First-principles data

At the r²SCAN+rVV10 level, the reaction O-La(iPrCp)2* + H2O + H2O → O-La(iPrCp)(OH)* + iPrCpH + H2O (co-reactant's ligand exchange; following O-H* + La(iPrCp)3 → O-La(iPrCp)2* + iPrCpH; the grafted La is bonded to two O and two OH of the surface) on α-cristobalite SiO2(101) with 4.9 single silanols per nm² (1.63 nm² cell) shows a highest occupied level of the slab relative to the vacuum level before the reaction of -5.41 eV, an energy of the slab's lowest unoccupied state relative to the vacuum level before reaction of -1.54 eV and a transition-state shift in the cell's outward dipole with respect to the surface before the reaction step of 0.14 e Å.